Calculations on the band of the Si-O stretch of OH bonded to Si and Ta (mixed with the Si-O stretch of OH bonded to Si; one mode per cell) at the reacting site before the step Ta-O-H* + HfCl4 → Ta-O-HfCl3* + HCl (earlier: TaCl5 binds at O-H and loses Cl as HCl, then H2O replaces the grafted group's Cl with OH, releasing HCl (four times)) on SiO2(101) (α-cristobalite, 4.9 single silanols/nm²) (1.6 nm² cell) with r²SCAN+rVV10 (remark: not checked against measurements) yield an IR intensity per cell with the field normal to the surface of 55 km/mol.

With r²SCAN+rVV10, we obtain for the band of the antisymmetric deformation of SiH3 bonded to Si (2 modes per cell) at the reacting site after the step SiH4(g) → SiH3* + H* (at two bonded surface atoms (bare Si and bare Si)) on Si(110) slab with H atoms on the remaining surface sites (1.3 nm² cell) (remark: not checked against measurements; the product may have lower forms) an IR intensity per cell with the field normal to the surface of 2.8 km/mol.